Computed values

Calculations on the point defect Al_Au[0] (5-fold site) in tetragonal intermetallic SrAu2Al2 (space group #129) (supercell size: 40 atoms) with r2SCAN meta-GGA yield a mean outward NN displacement Δr around the defect of 0.047 Å and a maximum host-atom displacement Δr_max of 0.180 Å. Calculations on the point defect Si_Au[0] in tetragonal terbium gold silicide (TbAu2Si2) (space group #139) (supercell size: 25 atoms) with GGA-PBEsol yield a mean outward NN displacement Δr around the defect of 0.000 Å and a maximum host-atom displacement Δr_max of 0.053 Å. Calculations on the point defect V_Sb[0] in hexagonal calcium copper antimonide (CaCuSb) (space group #194) (supercell size: 24 atoms) with r2SCAN meta-GGA yield a mean outward NN displacement Δr around the defect of -0.045 Å and a maximum host-atom displacement Δr_max of 0.055 Å. Calculations on the point defect Al_P[0] (next to 2 Al and 2 B) in monoclinic ordered Ga0.5Al1.5BP3 (space group #5) (supercell size: 36 atoms) with r2SCAN meta-GGA yield a mean outward NN displacement Δr around the defect of 0.050 Å and a maximum host-atom displacement Δr_max of 0.342 Å. Calculations on the point defect V_Cs[0] (next to 3 As and 9 Cs) in hexagonal Cs3As (caesium arsenide) (space group #185) (supercell size: 24 atoms) with r2SCAN meta-GGA yield a mean outward NN displacement Δr around the defect of -0.082 Å and a maximum host-atom displacement Δr_max of 0.656 Å. With GGA-PBEsol, we obtain for the point defect V_Se[0] (site 1 of 3) in monoclinic PtPdTeSe3 (space group #7) (supercell size: 24 atoms) a mean outward NN displacement Δr around the defect of -0.057 Å and a maximum host-atom displacement Δr_max of 0.643 Å. With r2SCAN meta-GGA, we obtain for a neutral As vacancy (next to 4 In) in In2Al3PAs4 (space group R3m) (40-atom cell) a mean outward NN displacement Δr around the defect of -0.277 Å and a maximum host-atom displacement Δr_max of 0.491 Å. With r2SCAN meta-GGA, we obtain for the point defect Nb_Si[0] in tetragonal niobium nickel silicide (NbNi2Si2) (space group #139) (supercell size: 25 atoms) a mean outward NN displacement Δr around the defect of 0.126 Å and a maximum host-atom displacement Δr_max of 0.149 Å.